DFT results

AsSc2Se (space group R-3m) was studied in GGA-PBEsol, where its elastic Debye temperature θD equals 407.2 K.
Within PET-OMAD-S (machine-learned potential), NiS (space group Fm-3m) is found to have an elastic Debye temperature θD of 389.7 K. When NiS (phase not stated) is measured, the Debye temperature is 287 K (calorimetric, from heat capacity near 40 K, apparently counted per formula unit rather than per atom).
NiSiZn2 (space group I4/mmm) was studied in GGA-PBEsol, where its elastic Debye temperature θD equals 335.0 K.
Nb5Ta (space group Cmmm) was studied in GGA-PBEsol, where its elastic Debye temperature θD equals 252.2 K.
Within GGA-PBEsol, NaScTe2 (space group P-3m1) is found to have an elastic Debye temperature θD of 228.8 K.
In2S4Sr (space group I422) was studied in GGA-PBEsol, where its elastic Debye temperature θD equals 243.2 K.
Within GGA-PBEsol, TlIn3Br4 (space group Cmmm) is found to have an elastic Debye temperature θD of 114.4 K.
BaLaTe2 (space group R-3m) was studied in HSE06 hybrid DFT, where its elastic Debye temperature θD equals 198.1 K.
ordered Sr0.5Ba0.5TiN2 (space group P4mm) was studied in GGA-PBEsol, where its elastic Debye temperature θD equals 422.0 K.
Al4BGaP6 (space group Cm) was studied in GFN1-xTB (tight binding), where its elastic Debye temperature θD equals 479.9 K.
Within GGA-PBEsol, IrMo2Ni (space group P4/mmm) is found to have an elastic Debye temperature θD of 454.2 K.
LaOScTe2 (space group P4/nmm) was studied in MACE-MPA-0 (machine-learned potential), where its elastic Debye temperature θD equals 239.5 K.
Within DFT-LDA, CaSe2Sn (space group R-3m) is found to have an elastic Debye temperature θD of 280.2 K.
AgO3Se (space group P21/m) was studied in GGA-PBEsol, where its elastic Debye temperature θD equals 341.3 K.
Ni2Pd2V (space group C2/m) was studied in HSE06 hybrid DFT, where its elastic Debye temperature θD equals 321.3 K.
ordered Hf0.25Ti0.5Zr0.25O2 (space group Imm2) was studied in GGA-PBEsol, where its elastic Debye temperature θD equals 606.9 K.
Within PET-OMat-S+D3(BJ) (machine-learned potential), ordered AlP0.4As0.6 (space group Imm2) is found to have an elastic Debye temperature θD of 428.6 K.
N2RuW (space group P3m1) was studied in GGA-PBEsol, where its elastic Debye temperature θD equals 407.2 K.
Within GGA-PBEsol, Bi2CaN6Zn3 (space group P1) is found to have an elastic Debye temperature θD of 337.4 K.
ordered In0.4Ga0.6As (space group Imm2) was studied in PET-OMat-S (machine-learned potential), where its elastic Debye temperature θD equals 274.0 K.
Within GGA-PBEsol, GeNa2Se4Zn (space group Pc) is found to have an elastic Debye temperature θD of 183.5 K.
CaSe2Zn (space group R-3m) was studied in HSE06 hybrid DFT, where its elastic Debye temperature θD equals 220.7 K.
Within GGA-PBEsol, Al5AsNb3 (space group C2) is found to have an elastic Debye temperature θD of 471.4 K.
Within GGA-PBEsol, PdAgAl2 (space group P4/mmm) is found to have an elastic Debye temperature θD of 321.5 K.